Simulation summary

| Crystal | Space group | System | Method | Remark | Result | lab value |
|---|---|---|---|---|---|---|
| In4 O12 Sc1 Y3 | Pm, #6 | - | r2SCAN+D3(BJ) | - | calculated smallest valence-to-conduction band gap at the same k-point 3.507 eV | - |
| Al7 Ir5 | P3m1, #156 | - | GGA-PBEsol | - | ρ 10.98 g/cm3; nearest-neighbor distance averaged over all atoms 2.571 Å; unit-cell parameter a 2.843 Å; c 24.84 Å; average of the 12 shortest interatomic distances from the Al site 2.756 Å | - |
| Na1 S4 Sc1 Sn1 | Imma, #74 | - | PET-OMat-S (machine-learned potential) | without LO-TO splitting | maximum zone-center phonon frequency (no LO-TO splitting) 323 cm⁻¹ | - |
| wurtzite CdS | P63mc, #186 | [1-100] axis strained uniaxially by -0.5% | mBEEF | - | electron band mass 0.18 m_e | unstrained CdS (wurtzite, P63mc): electron mass = 0.205 m_e (single crystal, exciton magneto-absorption) |
| LaNiGaSi | Cmcm | - | HSE | - | Debye temperature Θ_D from the average sound velocity 373.6 K | - |
| Al1 B1 N2 | Pmm2, #25 | at 6 GPa | r2SCAN+rVV10 | - | longest Al–neighbour distance in the first coordination sphere 1.804 Å; (V − V_0)/V_0 -10.41 % | - |
| Cu2 K1 Rb3 Sb2 | Pm, #6 | [100] axis strained uniaxially by -3.6% | r²SCAN | - | E_strain 1.470 meV atom⁻¹; uniaxial stress (+ tensile, − compressive) -0.356 GPa | - |
| Rh3PtAl4 | R-3m | - | GGA-PBEsol | - | density of states within about 0.2 eV of the Fermi energy 0.660 states/eV per atom | - |